Task: estimate the r²SCAN result for cadmium at the sodium position (Cd_Na) (5-fold site) in sodium manganese pyrophosphate (Na2MnP2O7) (P-1, triclinic) (site fraction 1/8) (remark: doubtful: two programs disagree under PBEsol).
Answer: net spin magnetic moment per cell 21 Bohr magnetons

Q: What does PBEsol give for indium at the germanium position (In_Ge) (site 3 of 3) in gamma-lead tetragermanate (site fraction 1/8) (remark: doubtful)?
A: The net spin magnetic moment per cell is 0.480 Bohr magnetons and the largest local magnetic moment (spin contribution) is 0.069 Bohr magnetons.

Q: What does r²SCAN give for arsenic at the tellurium position (As_Te) (next to 3 Cd and 1 Mg) in Cd3 Mg3 S4 Te2 (P3m1, trigonal) (site fraction 1/8) (remark: doubtful: the moment doesn't fit the electron count, so bands are partly filled on this k-mesh)?
A: The net spin magnetic moment per cell is 0.556 Bohr magnetons and the largest local magnetic moment (spin contribution) is 0.171 Bohr magnetons.

Task: estimate the optB86b-vdW+SOC result for cobalt at the boron position (Co_B) in magnesium boron nitride (Mg3BN3) (P4/mmm, tetragonal) (site fraction 1/8) (remark: doubtful).
Answer: net spin magnetic moment per cell 0.252 Bohr magnetons, largest local magnetic moment (spin contribution) 1.375 Bohr magnetons and maximum absolute site-resolved orbital moment m_orb 0.014 Bohr magnetons

Task: estimate the r²SCAN result for antimony at the germanium position (Sb_Ge) in L12 Fe3Ge (site fraction 1/8) (remark: doubtful).
Answer: net spin magnetic moment per cell 62.97 Bohr magnetons

Task: estimate the r²SCAN result for a neutral Ni vacancy in perovskite KNiF3 (Pm-3m) (40-atom cell).
Answer: net spin magnetic moment per cell 0.001 Bohr magnetons and largest local magnetic moment (spin contribution) 1.711 Bohr magnetons

Task: estimate the HSE06 result for Ag substituting for Pd in Sc2Pd (Fd-3m) (1 in 8) (remark: doubtful).
Answer: net spin magnetic moment per cell 0.493 Bohr magnetons and largest local magnetic moment (spin contribution) 0.026 Bohr magnetons

Q: What does r²SCAN give for tungsten at the lanthanum position (W_La) in double perovskite MgLa2GeO6 (site fraction 1/6)?
A: The net spin magnetic moment per cell is 3 Bohr magnetons and the largest local magnetic moment (spin contribution) is 2.237 Bohr magnetons.

Q: What does BEEF-vdW give for a neutral native nitrogen interstitial (N_i) in As3 In4 N1 (P-4m2, tetragonal) (32 atoms per supercell)?
A: The net spin magnetic moment per cell is 0.917 Bohr magnetons and the largest local magnetic moment (spin contribution) is 0.230 Bohr magnetons.

Q: What does PBEsol+SOC give for N substituting for O (next to 1 Ge) in U2SiGeO8 (I-4) (12.5% N) (remark: doubtful: the moment doesn't fit the electron count, so bands are partly filled on this k-mesh)?
A: The net spin magnetic moment per cell is 2.39 Bohr magnetons, the largest local magnetic moment (spin contribution) is 1.256 Bohr magnetons and the maximum absolute site-resolved orbital moment m_orb is 1.724 Bohr magnetons.

Task: estimate the GAM result for a neutral Sr vacancy (site 1 of 3) in BaSr3Zr4O12 (Pm) (40-atom cell).
Answer: net spin magnetic moment per cell 2 Bohr magnetons and largest local magnetic moment (spin contribution) 0.169 Bohr magnetons

Task: estimate the r²SCAN result for a neutral K interstitial in KNiIrCl6 (P312) (27-atom cell).
Answer: net spin magnetic moment per cell 5 Bohr magnetons and largest local magnetic moment (spin contribution) 1.441 Bohr magnetons

Q: What does PBEsol give for Co substituting for Zr in c-Zr3N4 (I-43d) (1 in 12) (remark: doubtful)?
A: The net spin magnetic moment per cell is 0.162 Bohr magnetons and the largest local magnetic moment (spin contribution) is 0.070 Bohr magnetons.

Task: estimate the r²SCAN result for a neutral tin-site vacancy (V_Sn) in ordered Sn0.5Ge1.5SiN4 (R-3m, rhombohedral) (56 atoms per supercell).
Answer: net spin magnetic moment per cell 4 Bohr magnetons and largest local magnetic moment (spin contribution) 0.431 Bohr magnetons

Q: What does LDA give for vanadium at the tungsten position (site 2 of 2) in ordered W0.5Mo0.5S1.5Se0.5 (P-6m2, hexagonal) (site fraction 1/6) (remark: doubtful)?
A: The net spin magnetic moment per cell is 0.194 Bohr magnetons and the largest local magnetic moment (spin contribution) is 0.098 Bohr magnetons.

Q: What does r²SCAN give for nitrogen at the oxygen position (N_O) in scheelite-type calcium molybdate (N doping level: 12.5%)?
A: The net spin magnetic moment per cell is 1 Bohr magnetons.

Task: estimate the B3PW91 result for barium at the rubidium position (Ba_Rb) (10-fold site) in ordered Rb2S0.5Se0.5 (R-3m, rhombohedral) (site fraction 1/16) (remark: doubtful).
Answer: net spin magnetic moment per cell 1 Bohr magnetons

Q: What does LDA give for Pb substituting for Ga in Heusler Co2MnGa (Fm-3m) (1 in 8) (remark: doubtful)?
A: The net spin magnetic moment per cell is 33.42 Bohr magnetons.

Task: estimate the r2SCAN+D3(BJ) result for arsenic at the selenium position (As_Se) (next to 4 Zn) in ordered Cd0.5Zn0.5S0.25Se0.75 (P3m1, trigonal) (site fraction 1/12) (remark: doubtful: the moment doesn't fit the electron count, so bands are partly filled on this k-mesh).
Answer: net spin magnetic moment per cell 0.555 Bohr magnetons and largest local magnetic moment (spin contribution) 0.145 Bohr magnetons

Q: What does rev-vdW-DF2 give for a neutral N vacancy (next to 1 Ga, 1 Sc and 2 Y) in YSc2GaN4 (Pm) (32-atom cell)?
A: The net spin magnetic moment per cell is 0.998 Bohr magnetons and the largest local magnetic moment (spin contribution) is 0.159 Bohr magnetons.

Task: estimate the r²SCAN result for a neutral selenium antisite on the copper site (Se_Cu) in Cs1 Cu1 Se2 Zn1 (Cmme, orthorhombic) (30 atoms per supercell).
Answer: net spin magnetic moment per cell 1 Bohr magnetons and largest local magnetic moment (spin contribution) 0.213 Bohr magnetons

Task: estimate the r²SCAN result for indium at the cadmium position (In_Cd) (next to 1 S and 3 Se) in ordered Mg0.5Cd0.5S0.75Se0.25 (P3m1, trigonal) (site fraction 1/8) (remark: doubtful: the moment doesn't fit the electron count, so bands are partly filled on this k-mesh).
Answer: net spin magnetic moment per cell 0.778 Bohr magnetons and largest local magnetic moment (spin contribution) 0.193 Bohr magnetons

Q: What does WC give for silicon at the arsenic position (Si_As) (site 2 of 2) in a sheet of arsenic trioxide (As2O3) (site fraction 1/8)?
A: The net spin magnetic moment per cell is 1 Bohr magnetons and the largest local magnetic moment (spin contribution) is 0.691 Bohr magnetons.

Task: estimate the vdW-DF2 result for platinum at the magnesium position (Pt_Mg) (site 2 of 2) in magnesium orthosilicate (Mg2SiO4) (P-3m1, trigonal) (Pt doping level: 25%).
Answer: net spin magnetic moment per cell 2 Bohr magnetons and largest local magnetic moment (spin contribution) 1.295 Bohr magnetons

Q: What does r2SCAN+rVV10 give for a neutral native fluorine interstitial (F_i) in F5 Ni1 Sc1 (C2/c, monoclinic) (28 atoms per supercell) (remark: not the ground state)?
A: The net spin magnetic moment per cell is 9 Bohr magnetons and the largest local magnetic moment (spin contribution) is 2.000 Bohr magnetons.

Q: What does r²SCAN give for Zn substituting for Cr in NaCaCrH6 (F-43m) (1 in 4)?
A: The net spin magnetic moment per cell is 10 Bohr magnetons and the largest local magnetic moment (spin contribution) is 2.201 Bohr magnetons.

Q: What does r²SCAN give for yttrium at the barium position (Y_Ba) (13-fold site) in Ba2 La1 Rh1 (P4/nmm, tetragonal) (site fraction 1/16) (remark: doubtful)?
A: The net spin magnetic moment per cell is 0.096 Bohr magnetons and the largest local magnetic moment (spin contribution) is 0.088 Bohr magnetons.

Task: estimate the PBEsol result for Sb substituting for Te (next to 2 Ba and 2 La) in BaLa2Te4 (Cmcm) (1 in 16).
Answer: net spin magnetic moment per cell 1 Bohr magnetons and largest local magnetic moment (spin contribution) 0.429 Bohr magnetons

Task: estimate the AK13 result for copper at the manganese position (Cu_Mn) in Ca2 Mn1 Se3 (Cmcm, orthorhombic) (site fraction 1/6).
Answer: net spin magnetic moment per cell 24 Bohr magnetons and largest local magnetic moment (spin contribution) 4.358 Bohr magnetons

Q: What does PBEsol give for Br substituting for O (site 4 of 5) in La2SiO5 (P21/c) (1 in 40)?
A: The net spin magnetic moment per cell is 1 Bohr magnetons and the largest local magnetic moment (spin contribution) is 0.152 Bohr magnetons.

Q: What does r²SCAN give for tin at the niobium position (Sn_Nb) in Eu1 K1 Na1 Nb1 O5 (P4/nmm, tetragonal) (site fraction 1/4)?
A: The net spin magnetic moment per cell is 23 Bohr magnetons and the largest local magnetic moment (spin contribution) is 6.030 Bohr magnetons.

Task: estimate the r2SCAN+rVV10 result for a neutral iron-site vacancy (V_Fe) in Co3 Fe1 Si4 (R3, rhombohedral) (32 atoms per supercell) (remark: doubtful).
Answer: net spin magnetic moment per cell 3.519 Bohr magnetons